Simulation summary

Q: What does SevenNet-0 (machine-learned potential) give for Cs$_2$PdS$_2$ [Immm]?
A: The G$_{VRH}$ is 12.98 GPa, the isotropic Young's modulus in the Voigt–Reuss–Hill (VRH) scheme is 33.87 GPa, the ν (Hill average) is 0.305, the v$_L$ (polycrystal) is 3.113 km s⁻¹, the transverse elastic wave velocity in the polycrystal is 1.649 km s⁻¹ and the Debye temperature Θ$_D$ from the average sound velocity is 175.9 K.

Task: estimate the PET-OMat-S (machine-learned potential) result for AlGa$_3$Pt$_2$Si$_2$Sr$_2$ [C2].
Answer: G$_{VRH}$ 35.43 GPa, isotropic Young's modulus in the Voigt–Reuss–Hill (VRH) scheme 92.62 GPa, largest normal-mode wavenumber at the simulation cell's Brillouin-zone center 324.2 1/cm, enthalpy of mixing ΔH$_{mix}$ from the I4mm end members SrPtAl$_2$Si and SrPtGa$_2$Si 2.185 meV/atom, ν (Hill average) 0.307 and v$_L$ (polycrystal) 4.245 km s⁻¹

Q: What does MACE-MPA-0 (machine-learned potential) give for Au$_2$SbSn [R3m]?
A: The G$_{VRH}$ is 9.38 GPa, the isotropic Young's modulus in the Voigt–Reuss–Hill (VRH) scheme is 26.88 GPa, the C$_{11}$ is 73.50 GPa, the C$_{12}$ is 59.75 GPa, the C$_{13}$ is 63.94 GPa and the C$_{33}$ is 82.11 GPa.

Q: What does MACE-MPA-0 (machine-learned potential) give for L12 CrCo3 [Pm-3m]?
A: The G$_{VRH}$ is 122.6 GPa, the isotropic Young's modulus in the Voigt–Reuss–Hill (VRH) scheme is 304.9 GPa, the C$_{11}$ is 310.7 GPa, the C$_{12}$ is 141.7 GPa, the C$_{44}$ is 157.3 GPa and the ν (Hill average) is 0.243.

Task: estimate the MACE-MPA-0 (machine-learned potential) result for CoGa$_2$Zr [Cmcm].
Answer: G$_{VRH}$ 65.54 GPa, isotropic Young's modulus in the Voigt–Reuss–Hill (VRH) scheme 169.0 GPa, ν (Hill average) 0.290, v$_L$ (polycrystal) 5.318 km s⁻¹, transverse elastic wave velocity in the polycrystal 2.894 km s⁻¹ and Debye temperature Θ$_D$ from the average sound velocity 386.6 K

Task: estimate the rVV10 result for GaInSe$_2$ [Pmm2].
Answer: G$_{VRH}$ 14.21 GPa, isotropic Young's modulus in the Voigt–Reuss–Hill (VRH) scheme 36.60 GPa and ν (Hill average) 0.288

Task: estimate the PET-OMat-S (machine-learned potential) result for MgCd3HgTe5 [Cm].
Answer: G$_{VRH}$ 12.57 GPa, isotropic Young's modulus in the Voigt–Reuss–Hill (VRH) scheme 33.60 GPa, ν (Hill average) 0.336, v$_L$ (polycrystal) 3.036 km s⁻¹, transverse elastic wave velocity in the polycrystal 1.509 km s⁻¹ and Debye temperature Θ$_D$ from the average sound velocity 152.6 K

Task: estimate the Stillinger-Weber (force field) result for HgZn2SeTe2 [Pm].
Answer: G$_{VRH}$ 22.13 GPa, isotropic Young's modulus in the Voigt–Reuss–Hill (VRH) scheme 58.91 GPa and ν (Hill average) 0.331

Task: estimate the SevenNet-0 (machine-learned potential) result for Nb$_5$VW$_4$ [P4/mmm].
Answer: G$_{VRH}$ 35.33 GPa, isotropic Young's modulus in the Voigt–Reuss–Hill (VRH) scheme 100.9 GPa, C$_{11}$ 293.9 GPa, C$_{12}$ 200.9 GPa, C$_{13}$ 206.2 GPa and C$_{33}$ 293.6 GPa

Q: What does PBEsol give for Cs$_2$I$_6$Th [Fm$\bar{3}$m]?
A: The G$_{VRH}$ is 5.04 GPa, the isotropic Young's modulus in the Voigt–Reuss–Hill (VRH) scheme is 12.99 GPa, the C$_{11}$ is 15.15 GPa, the C$_{12}$ is 7.68 GPa and the C$_{44}$ is 6.17 GPa.

Q: What does PBEsol give for Cu$_2$Mg$_2$Sc [P$\bar{1}$] (remark: doubtful: a reported test of magnetic order or of stability may not show what is said of it)?
A: The G$_{VRH}$ is 26.88 GPa and the isotropic Young's modulus in the Voigt–Reuss–Hill (VRH) scheme is 71.31 GPa.

Q: What does PET-OMat-S (machine-learned potential) give for MgSc5CuNi5 [Cm]?
A: The G$_{VRH}$ is 40.35 GPa, the isotropic Young's modulus in the Voigt–Reuss–Hill (VRH) scheme is 106.5 GPa, the largest normal-mode wavenumber at the simulation cell's Brillouin-zone center is 271.6 1/cm, the enthalpy of mixing ΔH$_{mix}$ from the Immm end members MgSc$_5$Cu$_6$ and MgSc$_5$Ni$_6$ is -2.630 meV/atom, the ν (Hill average) is 0.320 and the v$_L$ (polycrystal) is 5.364 km s⁻¹.

Task: estimate the MACE-MPA-0+D3(BJ) (machine-learned potential) result for Cd2 S1 Se1 Te6 Zn6 [Cm, #8].
Answer: G$_{VRH}$ 18.47 GPa, isotropic Young's modulus in the Voigt–Reuss–Hill (VRH) scheme 49.54 GPa, largest normal-mode wavenumber at the simulation cell's Brillouin-zone center 280.5 1/cm, enthalpy of mixing ΔH$_{mix}$ from the R3m end members CdZn$_3$SeTe$_3$ and CdZn$_3$STe$_3$ -0.375 meV/atom, ν (Hill average) 0.341 and v$_L$ (polycrystal) 3.729 km s⁻¹

Task: estimate the PET-OMat-S (machine-learned potential) result for AlN$_2$Sc [P$\bar{4}$m2].
Answer: G$_{VRH}$ 62.49 GPa, isotropic Young's modulus in the Voigt–Reuss–Hill (VRH) scheme 165.5 GPa, enthalpy of mixing ΔH$_{mix}$ from the F$\bar{4}$3m end members AlN and ScN 102.6 meV/atom, ν (Hill average) 0.325, v$_L$ (polycrystal) 8.541 km s⁻¹ and transverse elastic wave velocity in the polycrystal 4.353 km s⁻¹

Q: What does SevenNet-l3i5 (machine-learned potential) give for CdTe$_5$Zn$_4$ [Cm]?
A: The G$_{VRH}$ is 17.64 GPa, the isotropic Young's modulus in the Voigt–Reuss–Hill (VRH) scheme is 46.48 GPa, the ν (Hill average) is 0.318, the v$_L$ (polycrystal) is 3.481 km s⁻¹, the transverse elastic wave velocity in the polycrystal is 1.799 km s⁻¹ and the Debye temperature Θ$_D$ from the average sound velocity is 191.2 K.

Q: What does PET-MAD-S 1.6 (machine-learned potential) give for Al$_3$InN$_2$P$_2$ [P3m1]?
A: The G$_{VRH}$ is 50.64 GPa, the isotropic Young's modulus in the Voigt–Reuss–Hill (VRH) scheme is 130.9 GPa, the C$_{11}$ is 151.5 GPa, the C$_{12}$ is 56.03 GPa, the C$_{13}$ is 79.15 GPa and the C$_{33}$ is 256.5 GPa.